Formula  Space group  Case  Method  Remark  Result
monoclinic Cu3YP2(001) surface  C2/m  12.7 Å thin film  DFT-r2SCAN  -  work function 2.50 eV
cubic FeMnTa2(110) surface  Fm-3m  4.3 Å thin film  LDA (VWN)  doubtful: it includes the strain energy of another functional's geometry  surface energy 2.94 J/m²
orthorhombic PdRhScY  Imm2  -  DFT-r2SCAN  -  transverse speed of sound in a polycrystal 2.095 km/s; elastic Debye temperature 263.8 K
trigonal Zn2CdSe3(10-10) surface  P31m  12.2 Å thin film  DFT-HSE06  -  calculated band gap 2.51 eV
rhombohedral ZnMg5O6  R32  H on the O site (site 1 of 3), sublattice concentration 1/24  MACE-MPA-0 (machine-learned potential)  -  substitution energy 5.30 eV
Cu2Sb2S5  C2/m  sheet, 1 layer  HSE06+D3(BJ)  -  calculated band gap 0.00 eV
BaYPd2Ga2  P-3m1  (11-20) surface, 9.0 Å film  DFT-r2SCAN  -  surface energy 0.96 J/m²
Ti5MnIr6  P2/m  (001) surface, 19.8 Å film  HISS  not the ground state  density of states within about 0.2 eV of the Fermi level 0.331 states/eV per atom; spin polarisation near the Fermi level -18.17 %; largest spin moment on one atom 4.317 μB